Calculated properties

According to r²SCAN, K2SrGeCl6 in R3 has an enthalpy of formation of -1.99 eV atom⁻¹.